Compound, Case, Theory, Remark, Result
amorphous indium gallium oxide with an atomic In:Ga ratio of 2:1, "In atom (bonded to 6 O; 3.90 Å from the defect) at interstitial H (charge -1; as a hydroxyl; nearest metals Ga at 2.4 Å, In at 2.4 Å, Ga at 2.4 Å, In at 2.7 Å and Ga at 2.7 Å)", DFT (r2SCAN), "not checked against measurements; a learned potential made the glass; the structure isn't a minimum in HSE06; metals trap two of the electrons, and in HSE06 such forms are almost never as stable as charge +1; without the cell's charged background, about 0.2 eV higher per unit of positive charge; with the core hole its sign may differ", initial-state In 1s core-level binding energy shift relative to the In average in the defect-free film -0.15 eV; initial-state In 1s core-level binding energy shift relative to the same atom in the defect-free structure 0.11 eV
gas-phase dissociative electron attachment e⁻ + Si(OH)2(OEt)2 → Si(OH)(OEt)2⁻ + OH, -, r2SCAN-D4//ωB97X-D3(BJ), not checked against measurements, 0 K thermochemical threshold energy 4.40 eV
InP (F-43m) with Cd on 3.7% of the In sites (7.3×10²⁰ cm⁻³), "periodic array of neutral dopants, at the undoped r2SCAN+rVV10 lattice, no spin-orbit coupling", LAK on r2SCAN geometries, not checked against measurements, "doping-induced valence band edge shift (aligned at the host cores) 0.104 eV; valence-band-edge spectral weight after doping 93 %; projection of the VBM state onto Cd 3.4 %; change in CBM energy due to doping, with the host atom cores as reference 0.060 eV; conduction-band-edge spectral weight after doping 98 %; Cd contribution to the conduction band minimum 0.6 %"
"aqueous oxidation of the Si-Si bond of SiF-Si at a corner of a ten-atom cage cut from silicon and capped with H, as on a (111) face (a cluster model of silicon) by peracetic acid", "1 M etchant, +3 explicit H2O, multi-step oxidation", LC-ωPBE-D3(BJ)/SMD//B3LYP-D4, this method missed its lab check, "Gibbs free energy of the reactant complex relative to the separated reactants at 25 °C 22.6 kJ/mol; Gibbs free energy of the intermediate (adduct) relative to the separated reactants at 25 °C 75.4 kJ/mol; second transition-state free energy at 25 °C for silicon–oxygen bond formation with hydrogen transfer and cleavage of the Si–Si and O–O bonds, referenced to infinitely separated reactants 104.0 kJ/mol; free energy of the product complex with respect to the isolated reactants at 25 °C -469.9 kJ/mol"